formula	symmetry	system	theory	magnetization M [μB per atom]
Ni5Co4Fe4	I4/m	(100) face, 8.9 Å thick layer	PBEsol	1.6
SnIn4AlMn6Zr	P-6m2	-	r2SCAN	1.6
CdZnCu4O8	F-43m	-	HSE06	0.6
Fe5Co	P-3m1	(11-20) surface, 4.0 Å film	PBEsol	2.5